Simulation summary

compound	case	theory	number of unpaired spins in charge state +3	number of unpaired spins in charge state +2	number of unpaired spins in charge state +1	number of unpaired spins in charge state -1
pseudobrookite-type aluminum titanate	nitrogen replacing oxygen, site 4c at 0 0.24 0.25	r2SCAN with HSE06 band edges	0.00	1	0.00	0.00